{"formula": "NbPdZn₂", "sg": "P4/mmm, #123", "xc": "DFT (r2SCAN)", "theoretical density [g/cc]": 9.19, "formation energy with respect to competing phases [meV per atom]": 37, "cohesive energy (E_coh) [eV atom⁻¹]": 3.72, "density of states at the Fermi level [per eV per atom]": 0.31}
{"formula": "CaCuZnMnSe₄", "sg": "I4̄, #82", "xc": "DFT (r2SCAN)", "max. atomic moment [Bohr magnetons]": 4.16, "saturation magnetization [T]": 0.25, "abs((N_↑ − N_↓)/(N_↑ + N_↓)) at E_F [%]": 100, "magnetic energy difference ΔE = E_other − E_FM (lowest-energy other order) [meV per magnetic atom]": 47}